DFT results

Crystal, Case, Method, Remark, Ground-state QTAIM charge of C [e], "Q_Bader of C (final state, incl. core-hole charge) [e]", "Number of electrons gained by the adsorbate on core-hole formation from Bader analysis, which overestimates the charge transfer"
a-SiO2 (4.1 OH/nm²), "C atom (in C5H13O2Si; bonded to 2 H, C and Si) of the adsorbed product of the step O-H* + Si(nPr)(OMe)3 → O-Si(nPr)(OMe)2* + MeOH, coverage 0.69 per nm²", r²SCAN on r²SCAN+rVV10 geometries, "one small patch, and a learned potential made the glass; the surface is metastable, as it has a lower form; the product may have lower forms", -0.75, -1.40, 0.08